Calculated properties

Within LDA, a neutral vacancy on the Ni sublattice (v_Ni) in vanadium nickel phosphide (VNiP) (P-62m, No. 189) (27-atom host supercell) is found to have a density of states within about 0.4 eV of the Fermi level of 0.959 states/eV per atom.

intermetallic Ba2Sr3In5Sn (P-6m2, No. 187) was studied in N12, where its density of states within about 0.4 eV of the Fermi level equals 0.494 states/eV per atom.

ZrSc17As6P9S3 (P1, No. 1) was studied in vdW-DF-cx, where its density of states within about 0.4 eV of the Fermi level equals 0.247 states/eV per atom.

inverse Heusler Mn2CoSb was studied in LDA, where its density of states within about 0.4 eV of the Fermi level equals 0.844 states/eV per atom, its spin polarisation near the Fermi level equals 63.29 % and its largest spin moment on one atom equals 2.828 μB.